Computed values

crystal, symmetry, case, method, result
HfTiO, Cmmm, (110) surface, r2SCAN, work function 4.24 eV
Cs4Te3SeS2, P1, (2-10) surface, r²SCAN+rVV10, surface energy per unit area 0.29 J/m2
AgZn2InTe4, I-42m, -, r²SCAN+rVV10, computed Eg 1.08 eV
GaAl(BO3)2, P2/c, -, r2SCAN, V/N 8.7 Å^3/atom